ZrGeO4 (zirconium germanate) [#65], -1.5% (010) biaxial strain; r²SCAN; longest distance from O to its first shell of neighbours: 2.122 Å; strain normal to the (010) plane: 0.318 %